| Crystal | Symmetry | Case | Theory | Remark | Result |
|---|---|---|---|---|---|
| YScInN3 | - | (010) film, about 7 Å thick (on the ordered crystal's own axes), with La for the outermost Y | HSE06 hybrid DFT | - | computed band gap 2.14 eV |
| Mg3ZnS4 | P-6m2, hexagonal | In_Zn defect, 1 out of 4 | r2SCAN meta-GGA | doubtful: it includes the strain energy of another functional's geometry | substitution energy 1.11 eV |
| PbSi4C5 | I-4 | neutral Si vacancy, 30-atom cell, from the pure elements | DFT-LDA | doubtful: it includes the strain energy of another functional's geometry | defect formation energy 8.16 eV |
| InGaSe2 | P-3m1, trigonal | - | HSE06@PBE | - | computed band gap 1.10 eV |